1. bare Pt(111), MoO2Cl2 adsorbed on a full inhibitor layer of (dimethylamino)trimethylsilane (bound by SiMe3(NMe2) → SiC5H14N* + ½ H2; 1.8 per nm²), 1.67 nm² cell: r2SCAN+rVV10 closest approach of the molecule's Cl to any surface Pt atom 3.28 Å, height of the precursor's Mo relative to the undisturbed layer's topmost non-H atom 0.3 Å, sum of the Bader net atomic charges over the adsorbed molecule -0.34 e